Calculated properties

We ran HSE06 on TiNb4C4 (001) (#87) (8.9 Å thick) (remark: doubtful) and found that its DOS within ~0.2 eV of EF is 0.247 states/eV per atom.
When ordered Sn0.25Ge0.75 (#160) is calculated with LDA, the DOS within ~0.4 eV of EF is 0.081 states/eV per atom.